Calculated properties

aluminum nitride (AlN), complex formed by N-site O and N-site S, charge state 0, C1 symmetry by PBEsol at r2SCAN's lattice → average distance between the defect O atom and 2 neighboring Al atoms 1.781 angstrom
aluminum arsenide (AlAs), As-site O, Cs geometry, charge q = -1 by PBEsol at r2SCAN's lattice → average distance between the defect O and its 2 neighbouring Al atoms in a supercell of 64 lattice sites sampled at a single k-point 1.853 angstrom